Simulation summary

Formula, System, Theory, Remark, Result
Ru(PF₃)₅ on Ru(0001) with 5.7 preadsorbed CO per nm², 1.59 nm² cell, rev-vdW-DF2, -, total net Bader charge summed over the adsorbate atoms -0.02 e; adsorption-induced work function shift Δφ -0.35 eV; ω_max of the adsorbate (harmonic) 907 cm^-1
MoCl₅ on Si-terminated Mo₃Si(110) with 14.8 H atoms per nm² preadsorbed, 1.35 nm² cell, rev-vdW-DF2, "the layer rearranges into a higher form than its reference, and a lower one may exist", total net Bader charge summed over the adsorbate atoms -1.52 e; adsorption-induced work function shift Δφ 0.40 eV; ω_max of the adsorbate (harmonic) 341 cm^-1
Si₃H₈ on Ru/Si-terminated CsCl-type RuSi(110) precovered with 12.3 F atoms per square nanometre, 0.97 nm² cell, rev-vdW-DF2, the surface itself rearranges; the layer rearranges into a lower form than its reference; an adsorbed state may be short-lived; it may split as it lands; the layer has a lower arrangement that the search missed; may include a further rebuilding of the surface, total net Bader charge summed over the adsorbate atoms 0.39 e; adsorption-induced work function shift Δφ -0.63 eV; ω_max of the adsorbate (harmonic) 2193 cm^-1
"Sn(NMe2)4 adsorbed on hydroxylated rutile SnO2(110), with 4.7 terminal OH and 4.7 bridging OH per nm²", "coverage 0.78 per nm², intact", r²SCAN+rVV10, "at best metastable, as a reacted form is lower in r2SCAN+rVV10", "q_ads (Bader, net) 0.11 e; vacuum level shift upon adsorption -0.70 eV"
CCCHO(ads) on Ir(100), -, rev-vdW-DF2, -, total net Bader charge summed over the adsorbate atoms -0.89 e; adsorption-induced work function shift Δφ for a surface area of 1.19 nm² per adsorbate -0.28 eV; ω_max of the adsorbate (harmonic) 3030 cm^-1
CF₂ on clean Cu(110), "coverage 0.93 per nm², intact", r²SCAN+rVV10, -, "q_ads (Bader, net) -0.36 e; ΔWF on adsorption 0.20 eV"
GaMe3 adsorbed on α-quartz SiO2(10-10) with 7.6 vicinal silanols per nm², "coverage 0.76 per nm², intact", r²SCAN+rVV10, -, "q_ads (Bader, net) 0.00 e; vacuum level shift upon adsorption 0.01 eV"
"SiHCl₃ adsorbed on Ge(100)-(2×1) with one OH and one H per dimer, all OH on the same side of the row", "coverage 0.78 per nm², intact", r²SCAN+rVV10, "at best metastable, as a reacted form is lower in r2SCAN+rVV10", "q_ads (Bader, net) -0.02 e; vacuum level shift upon adsorption 0.65 eV"
H₂ on the Ti-ended clean TiN(111) slab, "coverage 1.08 per nm², intact", r²SCAN+rVV10, "the slab's magnetism is unchecked; the slab's magnetism is probably much exaggerated; at best metastable, as a reacted form is lower in r2SCAN+rVV10", "q_ads (Bader, net) -0.31 e; ΔWF on adsorption -0.15 eV; absolute value of the Hirshfeld magnetic moment on the adsorbate 0.06 Bohr magnetons"
SiH₂I₂ adsorbed on the Si-terminated TaSi₂(10-12) surface precovered with 11.8 Si atoms/nm², 1.53 nm² cell, rev-vdW-DF2, -, total net Bader charge summed over the adsorbate atoms -0.01 e; adsorption-induced work function shift Δφ -0.12 eV; ω_max of the adsorbate (harmonic) 2181 cm^-1
NiCl2 adsorbed on Si-terminated NiSi2(111) precovered with 15.6 Ni per nm², 1.15 nm² cell, rev-vdW-DF2, -, total net Bader charge summed over the adsorbate atoms -0.64 e; adsorption-induced work function shift Δφ 0.39 eV; ω_max of the adsorbate (harmonic) 365 cm^-1
CH₂OH on Rh(211) with 1.7 hfac nm⁻² preadsorbed, "1.78 nm² cell, hfac: hexafluoroacetylacetonate", rev-vdW-DF2, the layer has a lower arrangement that the search missed; the search may have missed a lower arrangement of the layer, total net Bader charge summed over the adsorbate atoms 0.00 e; adsorption-induced work function shift Δφ -0.23 eV; ω_max of the adsorbate (harmonic) 3554 cm^-1
SiH₂I₂ surface species on the silicon termination of C54-TiSi₂(111) with C₆H₆ preadsorbed at an areal density of 1.7 nm⁻², 1.82 nm² cell, rev-vdW-DF2, an adsorbate has partly split; an adsorbed state may be short-lived; it may split as it lands, total net Bader charge summed over the adsorbate atoms -0.66 e; adsorption-induced work function shift Δφ 0.23 eV; ω_max of the adsorbate (harmonic) 2148 cm^-1
ZnEt2 adsorbed on bare anatase TiO2(001), "coverage 0.78 per nm², intact", r²SCAN+rVV10, "the real surface's reconstruction is left out; the surface is metastable, as it has a lower form; at best metastable, as a reacted form is lower in r2SCAN+rVV10; a bond of the surface opens", "q_ads (Bader, net) 0.19 e; vacuum level shift upon adsorption -0.03 eV"
"RhF₆ adsorbed on a MnP-type RhSi(011) slab (axes b < a < c), Si-terminated and precovered with 7.6 Cl per nm²", 1.58 nm² cell, rev-vdW-DF2, "the layer rearranges into a higher form than its reference, and a lower one may exist; an adsorbed state may be short-lived; it may split as it lands", total net Bader charge summed over the adsorbate atoms -1.97 e; adsorption-induced work function shift Δφ 0.91 eV; ω_max of the adsorbate (harmonic) 627 cm^-1
CH₂C adsorbed on the Al/Cu-terminated (101) surface of θ-CuAl₂, -, rev-vdW-DF2, the surface itself rearranges, total net Bader charge summed over the adsorbate atoms -1.44 e; adsorption-induced work function shift Δφ for a surface area of 1.41 nm² per adsorbate -0.10 eV; ω_max of the adsorbate (harmonic) 3028 cm^-1
"C₂H₆ adsorbed on Si(100)-(2×1) with one NH₂ and one H per dimer, all NH₂ on the same side of the row", "coverage 0.85 per nm², intact", r²SCAN+rVV10, -, "q_ads (Bader, net) -0.01 e; vacuum level shift upon adsorption -0.03 eV"
Co(CH₂CHCH₂)(CO)₃ adsorbed on (100)-oriented CoSi with Co/Si termination after predeposition of 14.1 Si atoms/nm², 1.56 nm² cell, rev-vdW-DF2, the surface itself rearranges, total net Bader charge summed over the adsorbate atoms -0.74 e; adsorption-induced work function shift Δφ -0.31 eV
adsorbed Si(CH₃)(N(CH₃)₂) on W(110), -, rev-vdW-DF2, -, total net Bader charge summed over the adsorbate atoms -0.26 e; adsorption-induced work function shift Δφ for a surface area of 1.14 nm² per adsorbate -0.76 eV; ω_max of the adsorbate (harmonic) 3019 cm^-1
AlClF on Al-terminated ZrAl₃(110) with the ZrAl₃-type (D0₂₃) structure, -, rev-vdW-DF2, -, total net Bader charge summed over the adsorbate atoms -0.71 e; adsorption-induced work function shift Δφ for a surface area of 1.47 nm² per adsorbate 0.39 eV; ω_max of the adsorbate (harmonic) 510 cm^-1
HCOO on Mo(110) with 1.7 preadsorbed C₆H₆ per nm², 1.75 nm² cell, rev-vdW-DF2, -, total net Bader charge summed over the adsorbate atoms -1.35 e; adsorption-induced work function shift Δφ 0.01 eV; ω_max of the adsorbate (harmonic) 2946 cm^-1
MoH2(cyclo[CCHCHCHCH])Cp adsorbed on Mo/Si-terminated tetragonal MoSi2(110), -, rev-vdW-DF2, "an adsorbate's ring lies on the surface, and has nearly left its metal", total net Bader charge summed over the adsorbate atoms -0.80 e; adsorption-induced work function shift Δφ for a surface area of 1.61 nm² per adsorbate -0.59 eV; ω_max of the adsorbate (harmonic) 3157 cm^-1
O3 adsorbed on bare NiO(100), "coverage 0.73 per nm², intact", r²SCAN+rVV10, "the gap nearly closes, so it's sensitive to the cell and method; no Hubbard U", "q_ads (Bader, net) -0.76 e; vacuum level shift upon adsorption 0.78 eV; absolute value of the Hirshfeld magnetic moment on the adsorbate 0.87 Bohr magnetons"
"SiH3(NMe2) adsorbed on GaAs(100)-(2×2), ending in As dimers with one H each", "coverage 0.78 per nm², intact", r²SCAN+rVV10, -, "q_ads (Bader, net) -0.01 e; vacuum level shift upon adsorption -0.29 eV"